First-principles data

[r2SCAN with half a core hole] amorphous InGaZnO4 cooled from the melt at 270 K/ps, O atom (neighbours Ga at 1.80 Å (which has 4 O), Ga at 1.85 Å (4 O), In at 2.24 Å (6 O)), defect-free, quenched sample 2, 1 eV broadening, energy scale calibrated to ZnO's measured peak (remark: not checked against measurements; a learned potential made the glass): peak cross-section of the O K-edge absorption (1st of 2 peaks) = 1.22 Mb, peak cross-section of the O K-edge absorption (2nd of 2 peaks) = 0.84 Mb
[r2SCAN with a full core hole] a-InZnO (In:Zn = 1:1), O atom (neighbours In at 2.07 Å (which has 5 O), In at 2.09 Å (5 O), Zn at 2.27 Å (5 O)), defect-free, quenched sample 3, 1 eV broadening, energy scale calibrated to ZnO's measured peak (remark: not checked against measurements; a learned potential made the glass): peak cross-section of the O K-edge absorption (1st of 4 peaks) = 0.82 Mb, peak cross-section of the O K-edge absorption (2nd of 4 peaks) = 0.74 Mb, peak cross-section of the O K-edge absorption (3rd of 4 peaks) = 0.57 Mb, peak cross-section of the O K-edge absorption (4th of 4 peaks) = 0.46 Mb